Computed values

DD-PBE0 on HSE06 geometries gives a manganese substitutional on boron in c-BN (charge 0, spin 2, about D2d symmetry, nucleus: B with 4 N at 1.50 to 1.58 Å, 2.63 Å from the atom with the most spin, mean of 4 alike) (remark: the ground state is unsure) an isotropic ¹¹B hyperfine coupling a of 2.43 MHz, an axial ¹¹B hyperfine coupling b (A∥ = a + 2b) of 1.25 MHz, a quadrupole coupling eQVzz/h of ¹¹B of 0.32 MHz and a net spin on the atom (in its Voronoi cell) of 0.015 electrons.
rev-vdW-DF2 gives H occupying an interstitial site under the Si-terminated (10-11) surface of hex-MoSi2 (1.4 H atoms/nm², most stable site 2.15 to 4.3 Å deep) (remark: this method missed its lab check on pure metals) an absorption energy (H taken from gaseous ½ H2, negative if exothermic) of 0.98 eV and an energy relative to H on the surface of 1.42 eV.
r2SCAN meta-GGA gives ruthenium diffusing by the vacancy mechanism in Al3Ni2 (No. 164) (on Ni's site, paired with a vacancy of Ni) a Bader charge of Ru (in the lowest state) of -4.12 e, a magnetic moment of Ru (in the lowest state) of 0 μB, a relaxation volume (in the lowest state) of 4.4 Å³, a shortest Ru-Al distance (in the lowest state) of 2.43 Å and a shortest Ru-Ni distance (in the lowest state) of 2.77 Å.
G0W0@ωB97X-D3(BJ)//ωB97X-D3(BJ) gives gaseous SeCl(OMe) (name: chloro(methoxo)selenium) a binding energy of occupied level 1 (counted from the highest, with levels of like energy grouped) of 9.1 eV, a binding energy of occupied level 2 (counted from the highest, with levels of like energy grouped) of 11.4 eV, a binding energy of occupied level 3 (counted from the highest, with levels of like energy grouped) of 11.8 eV, a binding energy of occupied level 4 (counted from the highest, with levels of like energy grouped) of 12.5 eV, a binding energy of occupied level 5 (counted from the highest, with levels of like energy grouped) of 13.0 eV and a binding energy of occupied level 6 (counted from the highest, with levels of like energy grouped) of 13.8 eV.
HSE06-D3//r2SCAN+rVV10 gives HCOOH adsorbed on hydroxylated rutile SnO2(110), with 4.7 terminal OH and 4.7 bridging OH per nm² (coverage 0.78 per nm², intact) (remark: not checked against measurements; depends on the slab's thickness) an adsorption energy (negative if bound) of -0.80 eV.
harmonic transition-state theory on optB88-vdW//rev-vdW-DF2 predicts that the surface reaction SiHCl3_ad → SiCl3_ad + H_ad on Si-terminated WSi2(112) (tetragonal phase) in the presence of 14.5 coadsorbed F per nm² (1.24 nm² cell) (remark: the same calculation in rev-vdW-DF2 missed its lab check on clean surfaces' barriers; the surface itself rearranges; the layer rearranges into a lower form than its reference; the layer has a lower arrangement that the search missed; counts from the reactant's rearranged layer; may include a further rebuilding of the surface; the barrier may be too low, as DFT didn't follow the whole path; may be too fast, as any rise to the separated fragments isn't counted) has a log10 of the forward rate constant in s⁻¹ (200 °C) of -5.3, a log10 of the forward rate constant in s⁻¹ (300 °C) of -2.1 and a log10 of the forward rate constant in s⁻¹ (400 °C) of 0.2.
r2SCAN meta-GGA predicts that an In atom (neighbours O at 2.10, 2.15, 2.15, 2.18, 2.20 and 2.27 Å; nearest metal In at 3.17 Å; 4.59 Å from the defect) at an O vacancy holding one H (charge 0; as H on metal; the missing O was bonded to 1 In, 2 Ga and 1 Zn; nearest metals Ga at 1.8 Å, In at 1.9 Å, Zn at 2.6 Å, Ga at 2.6 Å and In at 3.6 Å) in amorphous multicomponent oxide with In, Ga and Zn cations in a mole ratio of 1:2:1 (remark: a learned potential made the glass; this form is never the stable one in HSE06) has a net s spin on the atom (in its PAW sphere) of 0.003 electrons, a net p spin on the atom (in its PAW sphere) of 0.002 electrons and a net d spin on the atom (in its PAW sphere) of 0.001 electrons.
RPBE on r2SCAN geometries gives solute Hf atoms in Ti (No. 194) (remark: the same calculation in r2SCAN missed its lab check on differences between solutes; this route is in doubt) an equilibrium activation energy of diffusion by vacancies, from its most stable site of 2.54 eV.
r2SCAN+rVV10 on rev-vdW-DF2 geometries predicts that an ordered monolayer of the carboxylic acid C12H22O2 (R-COOH → RCOO* + ½ H2, R = undec-10-enyl) on clean TiN(100) (remark: this kind of calculation missed its lab check) has a packing density with the lowest energy per molecule (out of 3.2, 3.74 and 4.48) of 4.48 molecules/nm².
transition-state theory with Eckart tunneling on ωB97M-V//ωB97X-D3(BJ) predicts that the protonolysis reaction HfFI3(g) + HF(g) → HfF2I2(g) + HI(g) (remark: this method missed its lab check on rates) has a log10 of the reaction probability per collision (100 °C, high-pressure limit) of -3.5, a log10 of the reaction probability per collision (200 °C, high-pressure limit) of -3.5, a log10 of the reaction probability per collision (300 °C, high-pressure limit) of -3.5 and a log10 of the reaction probability per collision (400 °C, high-pressure limit) of -3.4.
LAK on r2SCAN geometries gives a Zn atom (neighbours O at 1.92, 1.96, 1.99 and 2.10 Å; nearest metal Zn at 2.77 Å; 4.54 Å from the defect) at an O vacancy with one H 3.4 Å away (charge 0; as H on metal; the missing O was bonded to 1 Ga and 3 Zn; the metals nearest to the vacant site are Ga at 1.6 Å, Zn at 1.9 Å, Zn at 2.4 Å, Zn at 2.5 Å and Zn at 3.3 Å) in amorphous gallium-zinc oxide (1:5 Ga:Zn) (remark: not checked against measurements; a learned potential made the glass; the structure isn't a minimum in HSE06; the isotropic part lacks core polarization; this form is never the stable one in HSE06) an isotropic ⁶⁷Zn hyperfine coupling of 8.6 MHz, a principal ⁶⁷Zn hyperfine value (smallest in size) of 7.5 MHz, a principal ⁶⁷Zn hyperfine value (middle in size) of 7.8 MHz and a principal ⁶⁷Zn hyperfine value (largest in size) of 10.4 MHz.
r2SCAN meta-GGA predicts that an O atom (bonded to 1 Ga and 3 Zn; 3.54 Å from the defect) at interstitial H (charge -1; as a hydroxyl; nearest metals Zn at 2.4 Å, In at 2.5 Å, Zn at 2.6 Å, Zn at 3.0 Å and In at 3.0 Å) in amorphous multicomponent oxide with In, Ga and Zn cations in a mole ratio of 2:1:2 (remark: such values missed their lab check; a learned potential made the glass; it may ionize in a larger cell; metals trap two of the electrons, and in HSE06 such forms are almost never as stable as charge +1; includes a lasting rearrangement of the glass; the sign means little, as η is near 1) has a quadrupole coupling C_Q of ¹⁷O of 3.17 MHz and a field-gradient asymmetry η of 0.93.
HSE06 hybrid DFT gives an O vacancy (charge +1; the missing O was bonded to 3 Ga and 1 Zn; nearest metals Ga at 1.7 Å, Ga at 1.9 Å, Ga at 2.3 Å, Zn at 2.4 Å and Ga at 3.1 Å) in amorphous Ga-Zn oxide (Ga:Zn = 1:2) (remark: not checked against measurements; a learned potential made the glass) an energy relative to the mean of the two neighbouring charge states (positive if this form is never stable) of 1.60 eV.
r2SCAN+rVV10 gives a 4-atom Nb cluster on the β-Si3N4(10-10) surface terminated by 4.5 NH2 and 4.5 NH per nm² (unreacted with the surface) (remark: this method missed its lab check; may include a change of the surface itself; rests on an intact structure that is metastable against reacting with the surface; the flat form isn't level) an energy of the heaped or upright form less the flat-lying form of -0.40 eV.
transition-state theory on rev-vdW-DF2//r2SCAN+rVV10 predicts that the reaction NH2N(CH3)2(g) → NH2* + N(CH3)2* (dissociative adsorption; NH2 goes to the As atom and N(CH3)2 to the Ga atom) at two bonded surface atoms (bare Ga and bare As) on clean GaAs(110) (1.35 nm² cell) (remark: r2SCAN+rVV10 missed its lab check on barriers; a spin crossing wasn't calculated) has a log10 of the rate of crossing the barrier in s⁻¹ (from the gas at 1 Torr, per free site, 400 °C) of 0.0, a log10 of the rate of crossing the barrier in s⁻¹ (from the gas at 1 Torr, per free site, 550 °C) of 0.3, a log10 of the rate of crossing the barrier in s⁻¹ (from the gas at 1 Torr, per free site, 700 °C) of 0.5, a log10 of the rate constant of crossing the barrier in s⁻¹ (from the adsorbed state, 400 °C) of 4.0, a log10 of the rate constant of crossing the barrier in s⁻¹ (from the adsorbed state, 550 °C) of 5.7 and a log10 of the rate constant of crossing the barrier in s⁻¹ (from the adsorbed state, 700 °C) of 7.0.
r2SCAN+rVV10 gives a SnS2-supported PtSSe layer (Se-Pt-S bottom to top) in AbC BcA registry (sites lettered from the bottom, anions in capitals, strained to a common lattice) (remark: not checked against measurements) an energy relative to AbC AbC stacking of -8.58 meV per unit cell, an interlayer spacing between the facing atomic planes of 3.090 Å, an electrostatic potential step (vacuum above minus below) of -726.4 mV, an interlayer shear mode of rigid layers of 17.8 cm-1, an interlayer breathing mode of rigid layers of 30.0 cm-1 and an electron transfer from the lower layer to the upper of -1.15 ×10¹² cm⁻².
r2SCAN on HSE06 geometries gives a chromium substitutional on hafnium in ordered Hf0.5Zr0.5O2 (No. 7) (polar orthorhombic phase, Hf and Zr in alternate (001) planes, charge +1, spin 1/2, about C1 symmetry, nucleus: O with 1 Cr at 1.61 Å, 1 Hf at 2.61 Å and 1 Zr at 2.70 Å, 1.61 Å from the atom with the most spin) (remark: may be spin-contaminated) a quadrupole coupling eQVzz/h of ¹⁷O of 1.07 MHz and a net spin on the atom (in its Voronoi cell) of -0.163 electrons.
DD-RSH-CAM gives a calcium substitutional on niobium in B-Nb2O5 a transition level above valence band (-1/-2) of 1.82 eV and a transition level below conduction band (-1/-2) of 3.00 eV.
LC-ωPBE-D3(BJ)/SMD//B3LYP-D4 predicts that the aqueous cleavage of the Ti-O bond of Ti(OH)3-OTi(OH)3 (a cluster model of TiO2) by Cl⁻ (3 further explicit waters, etchant at 1 mol/L, a path on which the metal first binds the new group) (remark: this method missed its lab check; includes the metal's uptake of water; the metal may hold too few waters; forms with a further bridge, which can be much lower, were left out) has a Gibbs energy of the first transition state relative to the separated reactants (Ti-Cl forms, 25 °C) of 45.9 kJ/mol, a Gibbs energy of the intermediate relative to the separated reactants (with the bond whole and a new group other than water on the metal, 25 °C) of 20.9 kJ/mol and a Gibbs energy of the second transition state relative to the separated reactants (Ti-O breaks, 25 °C) of 36.8 kJ/mol.
rev-vdW-DF2 gives Ni* on Si-terminated NiSi2(111) pre-covered with 10.4 Si nm⁻² (1.15 nm² cell) (remark: this method missed its lab check on clean surfaces) a formation energy (against Ni(s)) of -0.11 eV and a change in adsorption energy from the clean surface (positive if weaker) of 0.17 eV.
LC-ωPBE-D3(BJ)/SMD//B3LYP-D4 gives the aqueous reaction of water with the AlP model cluster Al(OH)2(H2O)-PH2 that breaks the Al–P bond (3 further explicit waters, in pure water, hydrolysis) (remark: this method missed its lab check; the metal has fewer neighbors than in many solids, so may react far more easily than its film; the metal may hold too few waters; ωB97M-V's barriers on metals are below measured ones) a Gibbs energy barrier at 25 °C (largest rise from the reactants or any minimum reached first) of 57.0 kJ/mol and a log10 of the Eyring rate per bond in s⁻¹ (25 °C, in pure water) of 2.8.
DD-PBE0 on HSE06 geometries predicts that substitutional mercury in C (No. 227) (charge -1, spin 1/2, about C3v symmetry, nucleus: C with 4 C at 1.52 to 1.55 Å, 2.28 Å from the atom with the most spin, mean of 3 alike) has an isotropic ¹³C hyperfine coupling a of 32.3 MHz, an axial ¹³C hyperfine coupling b (A∥ = a + 2b) of 3.92 MHz and a net spin on the atom (in its Voronoi cell) of 0.032 electrons.
ωB97X-D3(BJ) gives gaseous Nb(iPr)F4⁻ (doublet, anion of: tetrafluoro(isopropyl)niobium) a Hirshfeld charge on the Nb atom of 0.74 e, a Hirshfeld charge on the isopropyl ligand of -0.32 e, a least positive Hirshfeld charge on one F atom of -0.39 e, a most positive Hirshfeld charge on one F atom of -0.33 e, a Hirshfeld spin population on the Nb atom of 0.83 and a Hirshfeld spin population on the isopropyl ligand of 0.04.
r2SCAN+rVV10//rev-vdW-DF2 gives Cu(P(CH3)3)Cp adsorbed on Al-terminated θ-CuAl2(001) precovered with 6.6 CH3 per nm² (1.83 nm² cell) (remark: the same calculation in rev-vdW-DF2 missed its lab check on clean surfaces; it binds differently on the clean surface) a change in adsorption energy from the clean surface (positive if weaker) of 1.31 eV.
transition-state theory on RPBE with r2SCAN+rVV10's prefactor predicts that a single W adatom on the Mo(110) surface alloy with 25 at.% Ir in the outermost layer (remark: not checked against measurements; the added element's arrangement is assumed) has a rate per path of hopping in the easiest direction (25 °C) of 1.1e-09 s⁻¹, a rate per path of hopping in the easiest direction (100 °C) of 2.1e-05 s⁻¹, a rate per path of hopping in the easiest direction (250 °C) of 1.7 s⁻¹ and a rate per path of hopping in the easiest direction (400 °C) of 870 s⁻¹.
HSE06 hybrid DFT gives an interstitial H atom near the interface of HfO2 with GaAs(110) (5.4 Å into the amorphous HfO2 from interface 1, the upper (110) face of GaAs against HfO2, bonded to 1 O at charge +1, bonded to 2 Hf at charge -1) (remark: one site in one model; one charge is only metastable; the H stays a proton, with its electrons on the stack's own atoms; this method missed its lab check; includes rebonding) a vertical level above valence band of GaAs (charge 0 to +1) of 0.36 eV, a relaxation energy after the vertical transition (charge 0 to +1) of 1.24 eV and a mass-weighted displacement ΔQ between the charge states (+1/0) of 15.7 amu^½ Å.
HSE06 ΔSCF on r2SCAN geometries predicts that a Ga atom (neighbours O at 1.86, 1.87, 2.00 and 2.03 Å; H at 1.65 Å; nearest metal In at 3.05 Å; 1.65 Å from the defect) at an O vacancy holding one H (charge +1; as H on metal; the missing O was bonded to 1 In and 2 Ga; nearest metals Ga at 1.9 Å, In at 2.2 Å, Ga at 2.4 Å, Ga at 2.9 Å and Ga at 3.5 Å) in amorphous indium-gallium oxide (1:1 In:Ga) (remark: not checked against measurements; a learned potential made the glass; without the cell's charged background, about 0.2 eV higher per unit of positive charge) has a core-level Ga 2p binding-energy shift (relative to its element's mean in the defect-free film) of 0.21 eV.
HSE06 hybrid DFT gives a gadolinium substitutional on zinc in sphalerite (ZnS) (with the pure elements as reservoirs) (remark: the guest's 4f shell is frozen; not checked against measurements) a formation energy with Fermi level in mid gap of -1.55 eV, a most stable charge with Fermi level in mid gap of 1 e and a formation energy with Fermi level at valence band top (charge +1) of -3.23 eV.
LAK on r2SCAN geometries gives an O atom (bonded to 2 Ga and 1 Zn; 2.84 Å from the defect) at interstitial H (charge +1; as a hydroxyl; nearest metals Zn at 2.3 Å, Ga at 2.3 Å, Zn at 2.8 Å, Ga at 2.9 Å and Ga at 3.0 Å) in amorphous In-Ga-Zn oxide (In:Ga:Zn = 1:3:2) (remark: such values missed their lab check; a learned potential made the glass; includes a lasting rearrangement of the glass) a quadrupole coupling C_Q of ¹⁷O of 5.41 MHz.
DFT (PBEsol) predicts that Ta-site Ga impurity at the mixed dislocation (b = 1/2⟨111⟩, character angle 71°) in Ta (No. 229) (Burgers vector 1/2⟨111⟩, line along ⟨111⟩, glide plane (110), one defect per 8.5 Å of line) has a distance from Ga to its nearest atom (in the bulk) of 2.84 Å and a Löwdin charge of Ga (in the bulk) of -0.78 e.
r2SCAN+rVV10 gives an isolated TiO2(101) slab of 6 cation layers cleaved from bulk anatase (I41/amd) (2×1 cell, bare, doped with 1 Zr for Ti per 39 Å² cell, dopants in the middle layers) (remark: not checked against measurements; the k-mesh can miss a band edge) an ionisation energy (face with the higher vacuum level) of 7.72 eV, an ionisation energy (face with the lower vacuum level) of 7.66 eV, an electron affinity (face with the higher vacuum level) of 5.08 eV, an electron affinity (face with the lower vacuum level) of 5.01 eV and a computed band gap (counting any surface states) of 2.6 eV.
r2SCAN meta-GGA predicts that an In atom (with a share of the trapped electrons; neighbours O at 2.15, 2.16, 2.26 and 2.28 Å; nearest metal In at 3.10 Å; 4.09 Å from the defect) at interstitial H (charge -1; as a hydroxyl; nearest metals In at 2.7 Å, In at 2.8 Å, Zn at 2.9 Å, In at 3.2 Å and In at 3.3 Å) in amorphous multicomponent oxide with In, Ga and Zn cations in a mole ratio of 10:1:1 (remark: a learned potential made the glass; it may ionize in a larger cell; metals trap two of the electrons, and in HSE06 such forms are almost never as stable as charge +1) has a gain of s electrons in the atom's sphere (relative to the same atom without the defect) of 0.10.